Compound & Symmetry & System & Theory & Remark & Result \\
\hline
Fe2Mn & P-3m1 & (0001) surface, 11.9 Å film & MACE-MPA-0 (machine-learned potential) & not the ground state & surface energy γ 2.83 J/m2 \\
TiW2 & Fmmm & (100) surface, 6.3 Å film & GGA-PBE & - & nearest-neighbor distance averaged over all atoms 2.627 Å; film thickness (nucleus to nucleus) 4.855 Å; minimum atomic pair distance r_min 2.599 Å \\
Pb₂CuTeO₆ & I4/m & oxygen-site fluorine (1-fold site), site fraction 1/30 & HSE06 hybrid DFT & - & calculated largest energy gap near the Fermi level 1.903 eV; calculated HOMO-LUMO gap 0.129 eV; total spin moment per cell 4 μ_B; highest spin moment of any atom 0.764 μ_B \\
InAl₂P₂As & P3m1 & (11-20)-oriented surface, 10.0 Å slab & r2SCAN meta-GGA & - & EA 4.40 eV \\
Te-I & - & (10-11)-oriented surface, 8.4 Å slab & LAK & - & surface energy γ 0.37 J/m2 \\
C & Fd-3m & neutral hydrogen interstitial defect, 54-atom supercell, referenced to the pure elements & GGA-PBEsol & - & E_f 5.17 eV \\
RuNiSi₄ & P4/mmm & (101)-oriented surface, 6.4 Å slab & GGA-PBEsol & - & electronic density of states near the Fermi level (within about 0.2 eV) 0.410 states/eV per atom \\
PbCdSSe & R3m & - & GGA-PBEsol & - & volume per atom 23.8 Å³ per atom \\
ReSTe & R3m & nanosheet, thickness 1 layer & r2SCAN+rVV10 & - & enthalpy of formation 0.01 eV per atom \\
B2 CuZr & - & - & GGA-PBE & - & electronic density of states near the Fermi level (within about 0.4 eV) 1.113 states/eV per atom \\
W₄TeS₃Se₄ & Pm & - & HSE06@PBE & - & calculated energy gap 1.36 eV \\
beta-Si₃N₄ & P6₃/m & (0001)-oriented surface, 7.3 Å slab & PBE0@PBE & - & ionisation energy 7.06 eV \\
WMo2Si6 & C222 & (001) surface, 19.6 Å film & PET-OMAD-S (machine-learned potential) & - & surface energy γ 1.82 J/m2 \\
CoFe & P-6m2 & (11-20) surface, 7.5 Å film & GGA-PBEsol & not the ground state; doubtful: it includes the strain energy of another functional's geometry & surface energy γ 2.58 J/m2 \\
TlGaSe₂ & I4/mcm & (100)-oriented surface, 11.7 Å slab & r2SCAN meta-GGA & - & ionisation energy 5.72 eV \\
hcp Sc & P6₃/mmc & (10-10)-oriented surface, 17.2 Å slab & r2SCAN+rVV10 & doubtful: it includes the strain energy of another functional's geometry & surface energy γ 1.41 J/m2 \\
AlB2-type YB₂ & P6/mmm & (11-20)-oriented surface, 6.5 Å slab & r2SCAN meta-GGA & - & nearest-neighbor distance averaged over all atoms 1.923 Å; film thickness (nucleus to nucleus) 5.594 Å; minimum atomic pair distance r_min 1.573 Å \\
orthorhombic NiGe & Pnma & (100)-oriented surface, 8.0 Å slab & DFT-LDA & - & WF 4.74 eV \\
Ti₂CSn MAX phase & P6₃/mmc & tin-site antimony, site fraction 1/8 & GGA-PBE & - & energy of substitution 0.17 eV \\
Bi₃Se₄ & R-3m & nanosheet, 2 monolayers & PBE+D4 & - & WF 4.75 eV \\
HfTi3 & Imm2 & - & WC & - & calculated energy gap 0.00 eV \\
Be₃ZnO₃Se & Pm & neutral zinc-site vacancy, 32-atom supercell, referenced to the pure elements & RPBE & doubtful: it includes the strain energy of another functional's geometry & E_f 1.05 eV \\
KTiSe₂ & R3m & (11-20)-oriented surface, 7.5 Å slab & GGA-PBEsol & - & electronic density of states near the Fermi level (within about 0.2 eV) 0.341 states/eV per atom; spin polarization near the Fermi level 30.20 %; highest spin moment of any atom 0.873 μ_B \\
Ga2Al3As3Sb2 & P1 & neutral Al-on-Ga antisite (next to 4 As), 30-atom cell, from the pure elements & GGA-PBE & - & E_f -0.28 eV \\